Simulation summary

Task: estimate the HISS result for interstitial hydrogen near the interface between SiO2 and Si(001) (7.1 Å into the Si from interface 1, bonded to 2 Si at charge +1, bonded to 1 Si at charge -1) (remark: one site in one model; its depth differs with its charge; the same calculation in HSE06 missed its lab check).
Answer: Hubbard U of the defect level, U_eff, with q = 0 as the middle charge state -0.24 eV

Task: estimate the hybrid DFT (HSE06) result for interstitial O near the interface of amorphous HfO2 on amorphous SiO2 (1.8 Å into the amorphous HfO2 from interface 2, bonded to 4 Hf at charge +2, bonded to 2 Hf + 1 Si at charge -2) (remark: one site in one model; includes a wider rearrangement of the stack; the defect moves or rebonds away from this site; not converged with the cell's size; this method missed its lab check).
Answer: Hubbard U of the defect level, U_eff, with q = +1 as the middle charge state -0.71 eV and Hubbard U of the defect level, U_eff, with q = 0 as the middle charge state 1.14 eV

Q: What does HISS give for V_O near the a-SiO2/β-Ga2O3(-201) interface (1.4 Å into the amorphous SiO2 from interface 1, at a site bonded to 2 Si) (remark: one site in one model; not converged with the cell's size; the same calculation in HSE06 missed its lab check)?
A: The Hubbard U of the defect level, U_eff, with q = +1 as the middle charge state is -1.59 eV.

Task: estimate the DFT (r2SCAN) result for a Si vacancy close to the SiO2/strained Si0.75Ge0.25(001) interface (in-plane lattice constant of Si) (4.8 Å into the Si0.75Ge0.25 from interface 2, at a site bonded to 1 Ge + 3 Si) (remark: one site in one model; a nearby site is lower; a lower state of another sort isn't counted; the same calculation in HSE06 missed its lab check).
Answer: Hubbard U of the defect level, U_eff, with q = +1 as the middle charge state 0.21 eV and Hubbard U of the defect level, U_eff, with q = 0 as the middle charge state 0.53 eV

Task: estimate the TASK result for oxygen vacancy near the a-HfO2/a-Al2O3 interface (1.0 Å into the amorphous Al2O3 from interface 2, at a site bonded to 2 Al + 1 Hf) (remark: one site in one model; not converged with the cell's size; a lower structure may be missing; the same calculation in HSE06 missed its lab check).
Answer: Hubbard U of the defect level, U_eff, with q = +1 as the middle charge state -1.35 eV

Q: What does HISS give for a Ge dangling bond back-bonded to three Ge atoms near the nitrided GeO2/Ge(001) interface (0.9 Å into the Ge from interface 2) (remark: one site in one model; the same calculation in HSE06 failed its lab check on Si and SiC)?
A: The Hubbard U of the defect level, U_eff, with q = 0 as the middle charge state is 0.56 eV.

Task: estimate the TASK result for an O vacancy near the interface of HfO2/SiO2 on Si(001) (0.1 Å into the amorphous HfO2 from interface 2, the first interface of SiO2 with HfO2, at a site bonded to 2 Hf + 1 Si) (remark: one site in one model; a nearby site is lower; a lower state of another sort isn't counted; the defect moves or rebonds away from this site; not converged with the cell's size; the same calculation in HSE06 missed its lab check).
Answer: Hubbard U of the defect level, U_eff, with q = 0 as the middle charge state 1.88 eV

Q: What does hybrid DFT (HSE06) give for a C vacancy near the interface of SiO2 on 4H-SiC(11-20) (3.8 Å into the 4H-SiC from interface 2, at a site bonded to 4 Si) (remark: one site in one model; a nearby site is lower; a lower state of another sort isn't counted; includes a wider rearrangement of the stack; this method missed its lab check)?
A: The Hubbard U of the defect level, U_eff, with q = +1 as the middle charge state is -0.52 eV and the Hubbard U of the defect level, U_eff, with q = 0 as the middle charge state is 2.07 eV.